DFT results

crystal & space group & method & remark & ΔH_f [eV atom⁻¹] \\
\hline
Nb4Ru4C3N & I4mm, #107 & r2SCAN+SOC & - & -0.5 \\
PdNi2B & Cmcm & r2SCAN-L & doubtful: it includes the strain energy of another functional's geometry & -0.2 \\